beta-silicon nitride, Mg(Si) defect, charge 0, Cs symmetry, local vibrational mode: the 6th highest of 6, mostly of atoms other than the defect's Mg, in a phonon gap / DFT (r2SCAN) (remark: its lab check passed, but had no case like this; a nearby empty level may soften the modes too much; may lie within the host's longitudinal optical band) / harmonic wavenumber ν̃: 768 cm^-1 / vibrational frequency in the harmonic approximation with magnesium-26 rather than magnesium-24 in the defect center: 766 cm^-1
the gas-phase dissociative electron attachment e⁻ + Ge(NMe2) → Ge⁻ + NMe2 / PBE0-D3(BJ)//ωB97X-D3(BJ) (remark: not checked against measurements) / thermochemical onset at 0 K: 1.82 eV